Compound & Space group & System & Theory & γ$_{surf}$ [J m-2] \\
\hline
Pt$_5$P$_2$ & C2/c & (100) surface, terminated by P over Pt & r2SCAN & 1.08 \\
EuAuAs & P6$_3$/mmc & (10$\bar{1}$0) surface, terminated by AuAs over 2 Eu & r2SCAN & 1.13 \\
Sc4C2As & Cmcm & (100) surface, ending in Sc4C2As over Sc4C2As & r2SCAN & 1.84 \\
Sr$_2$PtIn$_2$ & C2/m & (001) surface, terminated by In over Sr & r2SCAN & 0.74 \\